DFT results

With r2SCAN+rVV10, we obtain for the reaction C4H9S* + H2 → BuSH + H* at a full inhibitor layer of butanethiol (bound by BuSH + OH* → C4H9S* + H2O; 4.1 per nm²) on amorphous MoO3 with 4.1 × 10¹⁴ OH/cm² (model of Mo native oxide) (slab cell with a surface area of 1.46 nm²) (remark: one patch of a glass that a learned potential made) a ZPE correction to the transition-state energy, relative to the separated reactants of 0.11 eV. Calculations on the reaction Ge2H6 → GeH2(GeH3)* + H* on bare Ge(100) slab with buckled Ge–Ge dimers in p(2×2) periodicity (slab cell with a surface area of 1.28 nm²) with r2SCAN+rVV10 yield a ZPE correction to the transition-state energy, relative to the separated reactants of -0.08 eV. Calculations on the reaction N-H* + Ru(EtCp)2 → N-Ru(EtCp)* + EtCpH (Ru(EtCp)2 = bis(ethylcyclopentadienyl)ruthenium) on amorphous Si3N4 with 4.3 F and 4.3 NH per nm² (1.16 nm² cell) with r2SCAN+rVV10 (remark: one patch of a glass that a learned potential made; the slab has a lower form) yield a ZPE correction to the transition-state energy, relative to the separated reactants of -0.15 eV. Calculations on the reaction O-H* + Si3H8 → O-SiH2(SiH3)* + SiH4 on amorphous Al2O3 with 7.2 OH/nm² (slab cell with a surface area of 1.11 nm²) with r2SCAN+rVV10 (remark: one patch of a glass that a learned potential made; other bonds change too; the slab has a lower form) yield a ZPE correction to the transition-state energy, relative to the separated reactants of 0.03 eV. Calculations on the reaction O-H* + RuCp2 → O-Ru(C5H5)* + CpH (RuCp2 = bis(cyclopentadienyl)ruthenium) on disordered RuO2 layer on Ru(0001), with 3.8 OH per nm² (a model of ruthenium's native oxide) (1.57 nm² cell) with r2SCAN+rVV10 (remark: one patch of a glass that a learned potential made) yield a ZPE correction to the transition-state energy, relative to the separated reactants of -0.13 eV.